{"formula": "As3Cd4Rb", "sg": "R-3m, no. 166", "case": "neutral V_Cd (3-fold site), 32-atom cell", "xc": "GGA-PBEsol", "DOS near E_F (about ±0.4 eV) [states/eV per atom]": 0.234}
{"formula": "CTaTi", "sg": "Imma, no. 74", "xc": "r²SCAN", "remark": "doubtful: the average over energy may be far from the value at the Fermi level itself, and can even change the other way", "DOS near E_F (about ±0.4 eV) [states/eV per atom]": 0.589}
{"formula": "Ag9In2Sn", "sg": "P2/m, no. 10", "case": "Cu_Ag (site 4 of 4), 1 in 18", "xc": "LDA (VWN)", "DOS near E_F (about ±0.4 eV) [states/eV per atom]": 0.297}
{"formula": "CuPd3", "sg": "I4/mmm, no. 139", "case": "neutral V_Pd (site 1 of 2), 32-atom cell", "xc": "GGA-PBEsol", "remark": "doubtful", "DOS near E_F (about ±0.4 eV) [states/eV per atom]": 1.063}
{"formula": "Al2CuIrSc4", "sg": "R-3m, no. 166", "case": "neutral V_Sc (next to 4 Al, 3 Cu and 1 Ir), under +0.5% of biaxial strain in the (0001) plane ({111} on the underlying cubic axes), 32-atom cell", "xc": "GGA-PBE", "DOS near E_F (about ±0.4 eV) [states/eV per atom]": 0.657}
{"formula": "PdZnAl4", "sg": "R-3m", "case": "neutral Zn-on-Pd antisite, 24-atom cell", "xc": "WC", "DOS near E_F (about ±0.4 eV) [states/eV per atom]": 0.307}
{"formula": "CNTiZr", "sg": "P4mm, no. 99", "case": "substitutional vanadium impurity at the zirconium site (next to 5 C and 1 N), 25% V", "xc": "LDA", "DOS near E_F (about ±0.4 eV) [states/eV per atom]": 0.329}
{"formula": "1T-Te2Ti", "sg": "P-3m1, no. 164", "xc": "r2SCAN+D3(BJ)", "DOS near E_F (about ±0.4 eV) [states/eV per atom]": 0.458}
{"formula": "C3Si2Ta", "sg": "P3m1, no. 156", "case": "Sb_Ta, 1 in 4", "xc": "GGA-PBEsol", "DOS near E_F (about ±0.4 eV) [states/eV per atom]": 0.319}
{"formula": "NaCdO2", "sg": "R-3m", "case": "Mn substituting for Cd, 25% Mn", "xc": "r²SCAN", "remark": "doubtful", "DOS near E_F (about ±0.4 eV) [states/eV per atom]": 0.401, "spin polarisation near the Fermi level [%]": 74.78}
{"formula": "CuAl3", "sg": "C2/m", "case": "Sn substituting for Al (next to 8 Al and 4 Cu), 1 in 27", "xc": "GGA-PBE", "DOS near E_F (about ±0.4 eV) [states/eV per atom]": 0.342}
{"formula": "WIrO4", "sg": "I41md", "case": "neutral Ir-on-W antisite, 24-atom cell", "xc": "r2SCAN+SOC", "DOS near E_F (about ±0.4 eV) [states/eV per atom]": 0.378}
{"formula": "FeNi6Pt", "sg": "P4/mmm, no. 123", "xc": "GGA-PBEsol", "DOS near E_F (about ±0.4 eV) [states/eV per atom]": 1.227, "spin polarisation near the Fermi level [%]": -46.31, "maximum local spin moment [μB]": 2.799}
{"formula": "CrTaV4", "sg": "F-43m, no. 216", "case": "Mo_Ta, 1 in 4", "xc": "LDA", "DOS near E_F (about ±0.4 eV) [states/eV per atom]": 0.788}
{"formula": "CN2Ti3", "sg": "Immm, no. 71", "case": "neutral V_Ti (site 1 of 2), 30-atom cell", "xc": "GGA-PBEsol", "DOS near E_F (about ±0.4 eV) [states/eV per atom]": 0.267}
{"formula": "S2Sb2SnTe2", "sg": "R-3m, no. 166", "case": "Ag_Sn, 25% Ag", "xc": "optB88-vdW", "DOS near E_F (about ±0.4 eV) [states/eV per atom]": 0.328}